First-principles data

Task: estimate the RPBE//r²SCAN+rVV10 result for the reaction Hf(N2H4)* + N2H4(g) → Hf(N2H4)2* at a top Hf atom (originally bonded to 4 O and 3 Cl) on chlorinated (-111)-oriented slab of monoclinic HfO2 with 9.2 × 10¹⁴ chlorine atoms per cm² (periodic surface cell, 1.31 nm² in area) (remark: not checked against measurements; includes the strain of a crowded layer; may include a rearrangement of the surface).
Answer: energy of reaction for ligand uptake -0.09 eV

Task: estimate the HSE06-D3(BJ)//r²SCAN+rVV10 result for the reaction AlBr2* + F* + SiBr4(g) → AlBr3* + SiFBr3(g) at a top Al atom (originally bonded to 3 O and 3 F) on surface-fluorinated α-Al2O3(0001), 15.3 F nm⁻² (periodic surface cell, 1.37 nm² in area) (remark: not checked against measurements; a state may be metastable).
Answer: energy of reaction for ligand uptake 0.73 eV

Q: What does RPBE//r²SCAN+rVV10 give for the reaction HfCl* + F* + HCl(g) → HfCl2* + HF(g) at the added Hf atom (originally bonded to 6 F) on HfF4 (100) with one HfF4 unit added (periodic surface cell, 1.52 nm² in area) (remark: not checked against measurements)?
A: The energy of reaction for ligand uptake is 0.88 eV.

Task: estimate the RPBE//r²SCAN+rVV10 result for the reaction In(C2H5)* + F* + C2H6(g) → In(C2H5)2* + HF(g) at a top In atom (originally bonded to 3 O and 3 F) on fluorinated bixbyite In2O3(111), with 3.4 F per nm² (1.78 nm² cell) (remark: not checked against measurements; a state may be metastable).
Answer: energy of reaction for ligand uptake 2.19 eV

Task: estimate the RPBE//r²SCAN+rVV10 result for the reaction Cu* + Cl* + CH4(g) → Cu(CH3)* + HCl(g) at a top Cu atom (originally bonded to 4 Cl) on CuCl2(001) (periodic surface cell, 1.67 nm² in area) (remark: not checked against measurements; a lower magnetic state may exist; a state may be metastable; an electron also moves, which the equation doesn't show; its electronic state is in doubt).
Answer: energy of reaction for ligand uptake 1.31 eV

Q: What does HSE06-D3(BJ)//r²SCAN+rVV10 give for the reaction Zn* + N2H4(g) → Zn(N2H4)* at a top Zn atom (originally bonded to 4 F and 1 O) on (10-10) surface of fluorinated wurtzite-type ZnO, 11.9 F atoms/nm² (periodic surface cell, 1.34 nm² in area) (remark: not checked against measurements; the surface is metastable, as it has a lower form)?
A: The energy of reaction for ligand uptake is -1.30 eV.

Q: What does HSE06-D3(BJ)//r²SCAN+rVV10 give for the reaction Zn* + F* + Zn(C2H5)2(g) → Zn(C2H5)* + ZnF(C2H5)(g) at a top Zn atom (originally bonded to 5 F) on ZnF2(110) (periodic surface cell, 1.65 nm² in area) (remark: not checked against measurements; a state may be metastable)?
A: The energy of reaction for ligand uptake is 0.87 eV.

Task: estimate the RPBE//r²SCAN+rVV10 result for the reaction AlCl* + F* + HCl(g) → AlCl2* + HF(g) at a top Al atom (originally bonded to 4 F and 2 O) on a-AlOF (reconstructed surface, 1.39 nm² cell) (remark: not checked against measurements; a state may be metastable; one site of one small amorphous model).
Answer: energy of reaction for ligand uptake 0.59 eV

Task: estimate the r²SCAN+rVV10 result for the reaction Al* + F* + Sn(acac)2(g) → Al(acac)* + SnF(acac)(g) at a top Al atom (originally bonded to 5 F) on α-AlF3(01-12), 5c site (periodic surface cell, 1.92 nm² in area) (remark: not checked against measurements).
Answer: energy of reaction for ligand uptake -1.46 eV

Q: What does ωB97M-V//r²SCAN+rVV10 give for the reaction Sc* + F* + SiBr4(g) → ScBr* + SiFBr3(g) at a top Sc atom (originally bonded to 5 F) on ScF3(100) at its fivefold site (1.62 nm² cell) (remark: not checked against measurements)?
A: The energy of reaction for ligand uptake is -0.62 eV.

Q: What does r²SCAN+rVV10 give for the reaction Zr(NMe2)3* + F* + Ga(NMe2)3(g) → Zr(NMe2)4* + GaF(NMe2)2(g) at a top Zr atom (originally bonded to already come out onto the surface, 6.4 Å from its site, and has 6 F) on fluorinated m-ZrO2(-111) with 18.0 F/nm² (reconstructed surface, 1.33 nm² cell) (remark: not checked against measurements; a state may be metastable; includes a rearrangement of the surface; the surface has many rebuilt forms, and lower ones may exist; the surface is metastable, as it has a lower form)?
A: The energy of reaction for ligand uptake is -0.08 eV.

Q: What does HSE06-D3(BJ)//r²SCAN+rVV10 give for the reaction HfI3* + F* + SiI4(g) → HfI4* + SiFI3(g) at a top Hf atom (originally bonded to 6 F) on a-HfF4 (periodic surface cell, 1.39 nm² in area) (remark: not checked against measurements; a state may be metastable; one site of one small amorphous model)?
A: The energy of reaction for ligand uptake is 0.42 eV.

Q: What does HSE06-D3(BJ)//r²SCAN+rVV10 give for the reaction Zr* + F* + Hhfac(g) → Zr(hfac)* + HF(g) at a top Zr atom (originally bonded to 6 F) on β-ZrF4(-111) (1.80 nm² cell) (remark: not checked against measurements)?
A: The energy of reaction for ligand uptake is -0.17 eV.

Q: What does rev-vdW-DF2//r²SCAN+rVV10 give for the reaction Mg* + Htfac(g) → Mg(tfac)* + H* (on O) (tfac = trifluoroacetylacetonate) at a top Mg atom (originally bonded to 5 O) on adsorbate-free MgO(100) (periodic surface cell, 1.41 nm² in area) (remark: not checked against measurements)?
A: The energy of reaction for ligand uptake is -1.35 eV.

Q: What does HSE06-D3(BJ)//r²SCAN+rVV10 give for the reaction Ti* + HCOOH(g) → Ti(HCOO)* + H* (on O) at a top Ti atom (originally bonded to 5 O) on bare anatase TiO2(101) (periodic surface cell, 1.55 nm² in area) (remark: not checked against measurements)?
A: The energy of reaction for ligand uptake is -1.27 eV.

Q: What does HSE06-D3(BJ)//r²SCAN+rVV10 give for the reaction In* + F* + Si(CH3)3(OCH3)(g) → In(OCH3)* + SiF(CH3)3(g) at a top In atom (originally bonded to 6 F) on InF3(01-12) (1.17 nm² cell) (remark: not checked against measurements)?
A: The energy of reaction for ligand uptake is -0.42 eV.

Task: estimate the HSE06-D3(BJ)//r²SCAN+rVV10 result for the reaction Ni(N2H4)* + N2H4(g) → Ni(N2H4)2* at a top Ni atom (originally bonded to 5 Cl) on NiCl2(10-14) (periodic surface cell, 1.44 nm² in area) (remark: not checked against measurements).
Answer: energy of reaction for ligand uptake -1.63 eV

Q: What does HSE06-D3(BJ)//r²SCAN+rVV10 give for the reaction Si* + Hacac(g) → Si(acac)* + H* (on O) at a top Si atom (originally bonded to 4 O) on amorphous SiO2 bearing 1.4 free OH groups per nm² (periodic surface cell, 1.45 nm² in area) (remark: not checked against measurements; one patch of a glass that a learned potential made; the site is in a strained three-membered ring; the surface is metastable, as it has a lower form)?
A: The energy of reaction for ligand uptake is -1.56 eV.

Task: estimate the rev-vdW-DF2//r²SCAN+rVV10 result for the reaction Ga(hfac)2* + F* + Hhfac(g) → Ga(hfac)3* + HF(g) at a top Ga atom (originally bonded to 5 F) on a-GaF3 (periodic surface cell, 1.39 nm² in area) (remark: not checked against measurements; a state may be metastable; crowded by its periodic images; one site of one small amorphous model).
Answer: energy of reaction for ligand uptake 0.79 eV

Q: What does HSE06-D3(BJ)//r²SCAN+rVV10 give for the reaction SnCl2* + F* + SiCl4(g) → SnCl3* + SiFCl3(g) at a top Sn atom (originally bonded to 6 F) on SnF4(001) (periodic surface cell, 1.65 nm² in area) (remark: not checked against measurements; a state may be metastable)?
A: The energy of reaction for ligand uptake is -0.12 eV.

Task: estimate the ωB97M-V//r²SCAN+rVV10 result for the reaction Y(NMe2)* + F* + Ga(NMe2)3(g) → Y(NMe2)2* + GaF(NMe2)2(g) at a top Y atom (originally bonded to 8 F) on YF3(010) (periodic surface cell, 1.66 nm² in area) (remark: not checked against measurements; a state may be metastable).
Answer: energy of reaction for ligand uptake 0.80 eV

Task: estimate the r²SCAN+rVV10 result for the reaction Hf(hfac)3* + F* + Hhfac(g) → Hf(hfac)4* + HF(g) at a top Hf atom (originally bonded to 6 F) on a-HfOF2 (periodic surface cell, 1.39 nm² in area) (remark: not checked against measurements; a state may be metastable; crowded by its periodic images; one site of one small amorphous model).
Answer: energy of reaction for ligand uptake 0.63 eV

Task: estimate the r²SCAN+rVV10 result for the reaction Ga(NMe2)* + F* + Ga(NMe2)3(g) → Ga(NMe2)2* + GaF(NMe2)2(g) at a top Ga atom (originally bonded to 3 F and 2 O) on fluorinated β-Ga2O3(010), with 11.6 F per nm² (1.37 nm² cell) (remark: not checked against measurements; a state may be metastable; the surface is metastable, as it has a lower form).
Answer: energy of reaction for ligand uptake -0.25 eV

Task: estimate the ωB97M-V//r²SCAN+rVV10 result for the reaction Ca* + F* + Al(CH3)3(g) → Ca(CH3)* + AlF(CH3)2(g) at a top Ca atom (originally bonded to 7 F) on CaF2(111) (periodic surface cell, 1.52 nm² in area) (remark: not checked against measurements).
Answer: energy of reaction for ligand uptake 1.03 eV